Calculated properties

BeSc2P2Se in P-6m2 by DFT (PBEsol) → average electron effective mass 0.59 m0
CsCdAs3O6 in R3, rhombohedral by mBJ → average electron effective mass 1.01 m0
GaIn3N4 in Pm, monoclinic by DFT (r2SCAN) → average electron effective mass 0.05 m0
zinc-blende beryllium sulfide in F-43m, cubic by PBE+SOC → average electron effective mass 0.37 m0
HfSn3O8 in C2/m, +2.4% biaxial strain in the (001) plane, other dimensions held by DFT (PBEsol) → average electron effective mass 0.24 m0
lithium metasilicate in Cmc21, orthorhombic by DFT (PBEsol) → average electron effective mass 0.55 m0
HgZnS2 in P63mc, hexagonal by DFT (r2SCAN) → average electron effective mass 0.10 m0
KInS2 in R-3m, rhombohedral, under biaxial strain of +1.5% in the (0001) plane by DFT (PBE) → average electron effective mass 0.22 m0
K2AgBi in Cmcm, orthorhombic, -0.75% uniaxial strain parallel to [100] by GLLB-SC → average electron effective mass 0.21 m0
zinc-blende aluminum nitride, under biaxial strain of +2% in the (111) plane by DFT (PBE) → average electron effective mass 0.38 m0
KLiTaNbO6 in R3, rhombohedral by DFT (PBEsol) → average electron effective mass 0.82 m0
Pb3HfZr2O9 in Cmmm by DFT (PBE) (remark: doubtful) → average electron effective mass 0.27 m0